N2 W1 Zr1 (P-6, no. 174)
functional: PBE
density of states within about 0.4 eV of the Fermi level: 0.165 states/eV per atom

C1 N1 Ti2 (R-3m, no. 166), substitutional tungsten impurity at the titanium site (next to 6 N), 25% W
functional: r2SCAN
density of states within about 0.4 eV of the Fermi level: 0.320 states/eV per atom